DFT (PBEsol) gives Ca$_2$Al$_2$Ga$_2$SnGe (Cmm2) (2 + 2 superlattice) a density of states within about 0.4 eV of the Fermi level of 0.420 states/eV per atom. HSEsol predicts that IrPtSi$_2$ (P2$_1$/c) (2 + 2 superlattice) has a density of states within about 0.4 eV of the Fermi level of 0.115 states/eV per atom. DFT (PBEsol) predicts that CrPt (P4/mmm) has a density of states within about 0.4 eV of the Fermi level of 1.181 states/eV per atom, a spin polarisation near the Fermi level of 23.78 % and a largest spin moment on one atom of 0.687 μB. In experiments on CrPt (CuAu (L1_0) type, P4/mmm), the ordered moment is 2.24 μB (for Cr, 298 K, neutron diffraction). DFT (PBEsol) gives full-Heusler MnCo$_2$Ge a density of states within about 0.4 eV of the Fermi level of 0.404 states/eV per atom, a spin polarisation near the Fermi level of 60.24 %, a largest spin moment on one atom of 2.993 μB, a magnetocrystalline anisotropy (positive for an easy axis) of 0.000 meV/atom, a magnetocrystalline anisotropy per volume (positive for an easy axis) of 0.000 MJ/m³ and an orbital moment of the most magnetic element of 0.016 μB. In the lab, it shows an ordered moment of 3.61 μB (for Mn, spin moment, neutron scattering). HSE06 hybrid DFT predicts that W$_2$C$_3$ (Cmcm) has a density of states within about 0.4 eV of the Fermi level of 0.249 states/eV per atom. HSE06 hybrid DFT gives Ba$_2$La$_4$FeCo (R3m) (1 + 1 superlattice) a density of states within about 0.4 eV of the Fermi level of 0.863 states/eV per atom. r2SCAN meta-GGA gives Lu$_3$AlO (Pm-3m) a density of states within about 0.4 eV of the Fermi level of 0.612 states/eV per atom. r2SCAN meta-GGA predicts that InSnBi (P3m1) has a density of states within about 0.4 eV of the Fermi level of 0.511 states/eV per atom. vdW-DF2 gives ZrSnS$_2$Te$_2$ (Cm) a density of states within about 0.4 eV of the Fermi level of 0.316 states/eV per atom. DFT (PBEsol) gives V$_2$CoNiSi$_2$ (P-3m1) (2 + 2 superlattice) a density of states within about 0.4 eV of the Fermi level of 0.968 states/eV per atom. AM05 gives Zr$_2$Ta$_2$FeCo (P42$_1$2) (1 + 1 superlattice) a density of states within about 0.4 eV of the Fermi level of 1.175 states/eV per atom. PBEsol+SOC gives MgMnSe$_2$ (P4/nmm) (4 + 4 superlattice) (remark: not the ground state) a density of states within about 0.4 eV of the Fermi level of 0.218 states/eV per atom, a largest spin moment on one atom of 4.292 μB and a largest orbital moment on one atom, in size of 0.015 μB. rev-vdW-DF2 predicts that Mg$_4$Ru$_2$CuAg (P4/mmm) (3 + 3 superlattice) has a density of states within about 0.4 eV of the Fermi level of 0.508 states/eV per atom. r2SCAN meta-GGA gives Hf2Zr2CN2 (I-4m2) (1 + 1 superlattice) a density of states within about 0.4 eV of the Fermi level of 0.502 states/eV per atom. DFT (PBEsol) gives Cr$_3$N (P6$_3$22) a density of states within about 0.4 eV of the Fermi level of 1.000 states/eV per atom. DFT (PBEsol) gives NbCuNi (Imma) (1 + 1 superlattice) a density of states within about 0.4 eV of the Fermi level of 1.344 states/eV per atom. BEEF-vdW gives Zr$_2$Sn$_2$S$_5$Se$_2$Te (P3m1) (2 + 2 superlattice) a density of states within about 0.4 eV of the Fermi level of 0.188 states/eV per atom. r2SCAN meta-GGA gives Ti$_6$CN$_2$ (P-31m) a density of states within about 0.4 eV of the Fermi level of 0.665 states/eV per atom, a spin polarisation near the Fermi level of -2.81 % and a largest spin moment on one atom of 0.145 μB. TPSS predicts that TiPd$_2$Al (P6$_3$/mmc) has a density of states within about 0.4 eV of the Fermi level of 0.687 states/eV per atom. r2SCAN meta-GGA gives NbVMo2B4 (Amm2) a density of states within about 0.4 eV of the Fermi level of 0.403 states/eV per atom. AM05 predicts that Cu3Ag3Sn2 (Pmm2) (1 + 1 superlattice) has a density of states within about 0.4 eV of the Fermi level of 0.269 states/eV per atom. HSE06 hybrid DFT gives NbTaCo3Ir (R3m) a density of states within about 0.4 eV of the Fermi level of 0.534 states/eV per atom, a spin polarisation near the Fermi level of -10.98 % and a largest spin moment on one atom of 2.094 μB. r2SCAN meta-GGA predicts that ScNiZn (Imma) has a density of states within about 0.4 eV of the Fermi level of 0.712 states/eV per atom. OFR2 gives VCuIn (P4/nmm) a density of states within about 0.4 eV of the Fermi level of 0.547 states/eV per atom. DFT (PBEsol) predicts that Fe$_4$Ni$_2$AlGa (P-4m2) (2 + 2 superlattice) has a density of states within about 0.4 eV of the Fermi level of 0.704 states/eV per atom, a spin polarisation near the Fermi level of -26.99 %, a largest spin moment on one atom of 2.585 μB, a magnetocrystalline anisotropy (positive for an easy axis) of 0.001 meV/atom, a magnetocrystalline anisotropy per volume (positive for an easy axis) of 0.009 MJ/m³ and an orbital moment of the most magnetic element of 0.041 μB. DFT (PBEsol) gives TiPtGeSi (Pm) a density of states within about 0.4 eV of the Fermi level of 0.565 states/eV per atom. TM gives orthorhombic Cu$_2$GeSe$_3$ a density of states within about 0.4 eV of the Fermi level of 0.187 states/eV per atom. r2SCAN meta-GGA gives BaSrZn$_4$Bi$_4$ (P4/mmm) (1 + 1 superlattice) (remark: doubtful: the k-mesh, or the interpolation on it, may be too coarse) a density of states within about 0.4 eV of the Fermi level of 0.273 states/eV per atom. DFT (PBEsol) predicts that Ti$_2$PdIrSiGe (Pm) (1 + 1 superlattice) has a density of states within about 0.4 eV of the Fermi level of 0.649 states/eV per atom. HSE06 hybrid DFT gives Mg$_2$TaPt$_3$ (P4/mmm) a density of states within about 0.4 eV of the Fermi level of 0.335 states/eV per atom. vdW-DF-C09 predicts that AuAg (R-3m) has a density of states within about 0.4 eV of the Fermi level of 0.266 states/eV per atom. DFT (PBEsol) predicts that TaWRu4In2 (P-3m1) (3 + 3 superlattice) has a density of states within about 0.4 eV of the Fermi level of 0.773 states/eV per atom.